We ran PBEsol+DMFT on CrInTe4 in P2/m (under uniaxial strain of -1.5% in the [010] direction) and found that its calculated electronic band gap is 0.00 eV.
We ran PBEsol+DMFT on Ti2Te3 in R-3 ((10-10) plane strained biaxially by -3%) and found that its calculated electronic band gap is 0.00 eV.
When Cs3O4F in I4/mmm (in the Rb3O4F lattice) is calculated with r²SCAN, the calculated electronic band gap is 0.00 eV.
When CaMgCoGa2 in P4/mmm is calculated with DFT-LDA (remark: doubtful: the smearing may have much effect on the result), the magnetization M is 0.00 μB/atom.
When TiMo2TaTe8 in P-6m2 is calculated with HSE, the calculated electronic band gap is 0.00 eV.
When C9H9ClN2O2 in P-1 ((001) plane strained biaxially by +2.4%) is calculated with HSE06+D3(BJ), the calculated electronic band gap is 3.47 eV.
We ran GGA-PBEsol on ordered Sn0.75Ge0.25O2 in Immm (-2.4% biaxial strain in (001), no Poisson relaxation) and found that its calculated electronic band gap is 1.48 eV.
When CaIn2Sb in P4/mmm (at 4.5 gigapascals) is calculated with WC (remark: doubtful), the Fermi velocity averaged over the Fermi surface is 7.651 10⁵ m/s.
When Zr6MnSn2 in P-62m (at 6 GPa) is calculated with HSE, the average DOS within approximately ±0.2 eV of the Fermi level is 0.826 states/eV per atom.
When In5SnSb2AsTe in P1 is calculated with r²SCAN, the cell parameter a is 6.503 angstrom, the cell parameter along the b axis is 7.952 angstrom, the c lattice constant is 7.953 angstrom, the ρ is 5.510 g cm⁻³, the mean nearest-neighbour (NN) spacing is 2.750 angstrom and the minimum distance from Sb to its nearest neighbors is 2.829 angstrom.
We ran GGA-PBEsol on CaUSi4 in C2/c and found that its average DOS within approximately ±0.4 eV of the Fermi level is 1.181 states/eV per atom, its spin polarisation of the electronic states near the Fermi level is 40.69 %, its maximum spin magnetic moment on a single atom is 1.832 μ_B and its relative energy vs. Pmma ordering is 19.08 meV/atom.
When Ru3Ga in Fm-3m (on the lattice of Co3Ga) is calculated with r²SCAN, the Fermi velocity averaged over the Fermi surface is 2.363 10⁵ m/s.
When La6HfSc2 in C2/m (C2/m order with 67% unlike pairs) is calculated with HSE, the average DOS within approximately ±0.4 eV of the Fermi level is 1.012 states/eV per atom.
We ran HSE on MgCr5Te8 in F-43m and found that its average DOS within approximately ±0.4 eV of the Fermi level is 0.182 states/eV per atom, its spin polarisation of the electronic states near the Fermi level is 86.33 % and its maximum spin magnetic moment on a single atom is 3.893 μ_B.
When PbCd2SnSe4 in Fmmm is calculated with PET-OMAD-S (machine-learned potential), the K_0 is 58 GPa.
When Mg2Be3Se4Te in Imm2 is calculated with r²SCAN, the V/N is 21.7 Å³/atom.
When A15 niobium-germanium ((111) plane strained biaxially by -1%) is calculated with HSE (remark: doubtful: the cells may differ in a second way, such as a distortion that only some of them made, so their differences needn't come from the stated change), the average DOS within approximately ±0.2 eV of the Fermi level is 0.975 states/eV per atom.
We ran SevenNet-l3i5 (machine-learned potential) on ordered BeSiSb0.5As1.5 in C2 and found that its E_f is -0.12 eV/atom.
When MnSn2TaO8 in Imm2 is calculated with HSE12, the maximum spin magnetic moment on a single atom is 3.593 μ_B.
When Cs2WI6 in Fm-3m is calculated with r²SCAN (remark: without LO-TO splitting), the highest Γ-point phonon frequency is 155 cm⁻¹.
We ran r²SCAN on Ni2GaS3 in Cm (ordered variant in Cm) and found that its V/N is 16.4 Å³/atom.
When AgCuSnTe3 in P2_1/m is calculated with HSE (remark: doubtful: it includes the strain energy of another functional's geometry), the E_f is -0.10 eV/atom.
When UPt in Cmcm ((001) plane strained biaxially by +3.6%) is calculated with GGA-PBEsol, the average DOS within approximately ±0.2 eV of the Fermi level is 2.190 states/eV per atom, the Fermi velocity averaged over the Fermi surface is 1.530 10⁵ m/s, the spin polarisation of the electronic states near the Fermi level is 24.63 %, the E_strain is 30.03 meV/atom and the avg. in-plane stress (+ = tension) is 5.875 GPa.
We ran r²SCAN on BeHg4S5 in P3m1 (remark: doubtful: the gap is so narrow that the bands may be crossed or inverted) and found that its calculated electronic band gap is 0.08 eV.